Calculated properties

tetragonal ZrSiO4 in #141, interstitial Au (Au_i) diffusion, path: the lowest for long-range travel along one line, charge -1 by HSE06 hybrid DFT (remark: a rival form or path lies close; not checked against measurements) -> migration volume (positive if pressure raises the barrier) 2.5 Å^3, biaxial strain sensitivity of the activation energy for migration, (001) plane, tension positive -108 meV/%, lower limit over orientations of the slope of hopping barrier versus tensile strain, uniaxial loading along [100] -122 meV/%, highest change in migration barrier per unit tensile strain over all orientations, uniaxial stress along [100] 19 meV/%
C-type Sc2O3, interstitial Pd (Pd_i) diffusion, path: the lowest for long-range travel, charge 0 by r2SCAN meta-GGA (remark: a rival form or path lies close; not checked against measurements) -> migration volume (positive if pressure raises the barrier) 4.1 Å^3, strain derivative of the migration barrier for biaxial strain in the (001) plane (tensile positive), minimum over orientations -78 meV/%, rate of change of the diffusion barrier with equibiaxial tensile strain in the (001) plane, highest value over orientations -20 meV/%, lower limit over orientations of the slope of hopping barrier versus tensile strain, uniaxial loading along [110] -129 meV/%, highest change in migration barrier per unit tensile strain over all orientations, uniaxial stress along [110] 70 meV/%
fcc Pt, vacancy-assisted diffusion of substitutional Au on Pt sites, path: the lowest for long-range travel by DFT (PBEsol) (remark: a rival form or path lies close; this method missed its lab check) -> migration volume (positive if pressure raises the barrier) 2.5 Å^3, strain derivative of the migration barrier for biaxial strain in the (111) plane (tensile positive), minimum over orientations -57 meV/%, rate of change of the diffusion barrier with equibiaxial tensile strain in the (111) plane, highest value over orientations -12 meV/%, lower limit over orientations of the slope of hopping barrier versus tensile strain, uniaxial loading along [100] -101 meV/%, highest change in migration barrier per unit tensile strain over all orientations, uniaxial stress along [100] 50 meV/%
theta-Al2O3, vacancy-assisted diffusion of substitutional Be on Al sites, path: the lowest for long-range travel along one line, charge -4 by HSE06 hybrid DFT (remark: the pair may not be bound; a rival form or path lies close; not checked against measurements) -> migration volume (positive if pressure raises the barrier) 5.0 Å^3, biaxial strain sensitivity of the activation energy for migration, (001) plane, tension positive -259 meV/%, change in migration barrier per unit tensile strain, uniaxial stress along [100] 56 meV/%
α-Ti in P63/mmc, Mn migration by the vacancy mechanism, path: the lowest for long-range travel within one plane, on Ti's site, paired with a vacancy of Ti by DFT (PBEsol) (remark: a rival form or path lies close; this method missed its lab check) -> migration volume (positive if pressure raises the barrier) -1.5 Å^3, biaxial strain sensitivity of the activation energy for migration, (001) plane, tension positive -12 meV/%, lower limit over orientations of the slope of hopping barrier versus tensile strain, uniaxial loading along [100] -24 meV/%, highest change in migration barrier per unit tensile strain over all orientations, uniaxial stress along [100] 34 meV/%
Ni in Fm-3m, Cr migration by the vacancy mechanism, path: the lowest for long-range travel, on Ni's site, paired with a vacancy of Ni by RPBE (remark: a rival form or path lies close; this method missed its lab check) -> migration volume (positive if pressure raises the barrier) 1.9 Å^3, strain derivative of the migration barrier for biaxial strain in the (111) plane (tensile positive), minimum over orientations -33 meV/%, rate of change of the diffusion barrier with equibiaxial tensile strain in the (111) plane, highest value over orientations -26 meV/%, lower limit over orientations of the slope of hopping barrier versus tensile strain, uniaxial loading along [100] -79 meV/%, highest change in migration barrier per unit tensile strain over all orientations, uniaxial stress along [100] 34 meV/%
tetragonal HfSiO4 in #141, interstitial Ti (Ti_i) diffusion, path: the lowest for long-range travel along one line, charge +4 by r2SCAN meta-GGA (remark: depends on the cell's size; a rival form or path lies close; not checked against measurements) -> migration volume (positive if pressure raises the barrier) 0.4 Å^3, biaxial strain sensitivity of the activation energy for migration, (001) plane, tension positive -70 meV/%, lower limit over orientations of the slope of hopping barrier versus tensile strain, uniaxial loading along [100] -103 meV/%, highest change in migration barrier per unit tensile strain over all orientations, uniaxial stress along [100] 37 meV/%
rutile GeO2 in #136, vacancy-assisted diffusion of substitutional S on O sites, path: the lowest for long-range travel, charge 0 by r2SCAN meta-GGA (remark: a rival form or path lies close; not checked against measurements) -> migration volume (positive if pressure raises the barrier) 14.8 Å^3, biaxial strain sensitivity of the activation energy for migration, (001) plane, tension positive -276 meV/%, lower limit over orientations of the slope of hopping barrier versus tensile strain, uniaxial loading along [100] -86 meV/%, highest change in migration barrier per unit tensile strain over all orientations, uniaxial stress along [100] -61 meV/%
3C-SiC, vacancy-assisted diffusion of substitutional Ge on Si sites, path: the lowest for long-range travel, charge -1 by r2SCAN meta-GGA (remark: a change of spin could lower the barrier; a rival form or path lies close; not checked against measurements) -> migration volume (positive if pressure raises the barrier) -0.1 Å^3, strain derivative of the migration barrier for biaxial strain in the (001) plane (tensile positive), minimum over orientations -80 meV/%, rate of change of the diffusion barrier with equibiaxial tensile strain in the (001) plane, highest value over orientations 146 meV/%, lower limit over orientations of the slope of hopping barrier versus tensile strain, uniaxial loading along [110] -43 meV/%, highest change in migration barrier per unit tensile strain over all orientations, uniaxial stress along [110] 132 meV/%
zinc-blende InP in F-43m, Ga migration by the interstitial mechanism, path: the lowest for long-range travel, charge +1 by HSE06 hybrid DFT (remark: the same calculation in r2SCAN missed its lab check) -> migration volume (positive if pressure raises the barrier) 2.6 Å^3, biaxial strain sensitivity of the activation energy for migration, (001) plane, tension positive -10 meV/%, lower limit over orientations of the slope of hopping barrier versus tensile strain, uniaxial loading along [110] -40 meV/%, highest change in migration barrier per unit tensile strain over all orientations, uniaxial stress along [110] 30 meV/%